Task: estimate the HISS result for a substitutional nitrogen impurity (N_O) in amorphous InGaZnO4 prepared by melt quenching at 270 K/ps (at an O site originally bonded to Zn at 1.93 Å, In at 2.06 Å, In at 2.13 Å, Fermi level at the conduction band minimum, against ½N2 and ½O2) (remark: a learned potential made the glass; not checked against measurements, and a related check on crystals missed; one site in one model; includes a lasting rearrangement of the glass).
Answer: formation energy (charge +1) 6.20 eV

Task: estimate the r²SCAN+rVV10//rev-vdW-DF2 result for BHF* on Mo(321) (remark: the same calculation in rev-vdW-DF2 missed its lab check).
Answer: formation energy (against BH3(g), HF(g) and H2(g)) -3.43 eV

Q: What does RPBE//rev-vdW-DF2 give for CH2C(O)CHC(CH)O adsorbed on I-precovered Rh(111) with 3.0 I atoms per nm² (1.01 nm² cell) (remark: the same calculation in rev-vdW-DF2 missed its lab check on clean surfaces)?
A: The formation energy (against CH4(g), H2O(g) and H2(g)) is 8.27 eV and the change in adsorption energy from the clean surface (positive if weaker) is 0.39 eV.

Q: What does r²SCAN+rVV10//rev-vdW-DF2 give for RuH(PF2)* on Ru(0001) (remark: the same calculation in rev-vdW-DF2 missed its lab check)?
A: The formation energy (against Ru(s), HF(g), PH3(g) and H2(g)) is -2.38 eV.

Q: What does r²SCAN+rVV10//rev-vdW-DF2 give for Ir(EtCp) adsorbed on Ir(211) (remark: the same calculation in rev-vdW-DF2 missed its lab check)?
A: The formation energy (against Ir(s), CH4(g) and H2(g)) is 5.02 eV.